Calculated properties

- Sr₄Ti₃O₁₀ in the Ruddlesden-Popper structure, (001) film clamped to the lattice of SrRuO3, space group I4/mmm, the ideal Ruddlesden-Popper cell's axes a ≤ b: r2SCAN+rVV10 (remark: this method missed its lab check; functionals disagree on whether it's polar; r2SCAN+rVV10 missed a lab check of how strain shifts anatase's soft mode) Δε_soft/ε_ion along a 0.89, proportion of the ionic dielectric response along b arising from the soft phonon 0.89
- rutile TiO2 with 1 Pb for Ti and 2 interstitial H in 16 formula units, lowest arrangement found, stress-free, space group P1, the ideal rutile cell's axes a ≤ b: PBEsol (remark: the same calculation in r2SCAN+rVV10 missed its lab check; the rutile cell can't hold a distortion that may lower it; the cell is polar, so this may be a frozen ferroelectric's response; the gap is narrow, which makes responses unsure; undoped rutile TiO2 comes out much too soft) Δε_soft/ε_ion along a 0.21, proportion of the ionic dielectric response along b arising from the soft phonon 0.12, ratio of the soft-mode dielectric strength to the ionic permittivity along c 0.30
- perovskite AgTaO3, stress-free, space group R-3c, pseudocubic axes a ≤ b ≤ c: PBEsol (remark: the same calculation in r2SCAN+rVV10 missed its lab check; the soft mode is very sensitive to the pseudopotentials) Δε_soft/ε_ion along a 0.42, proportion of the ionic dielectric response along b arising from the soft phonon 0.42, ratio of the soft-mode dielectric strength to the ionic permittivity along c 0.42